Computed values

| Formula | Symmetry | System | Theory | Surface energy [J/m²] |
|---|---|---|---|---|
| monoclinic KNbNd2O6 (011) | P21/c | - | r2SCAN | 0.84 |
| LiSmW2O8 | I-4 | (112) surface | r2SCAN | 0.61 |
| orthorhombic Mn3Pd7 (311) | Cmmm | - | r2SCAN | 1.65 |
| BeIn2GeN4 | Pmn21 | (230) surface | r2SCAN+rVV10 | 1.74 |
| alpha-PbO2 | Pbcn | (120) surface | r2SCAN+rVV10 | 1.21 |
| cubic Os2ScZr (111) | Fm-3m | - | r2SCAN | 2.75 |
| TaSn2 | Fddd | (011) surface | r2SCAN | 1.15 |
| hexagonal NPbZr2 (10-11) | P63/mmc | - | r2SCAN | 1.27 |